Calculated properties

La3Mn4CmO12 (Pm) | HSE06 hybrid DFT | calculated minimum direct band gap 0.79 eV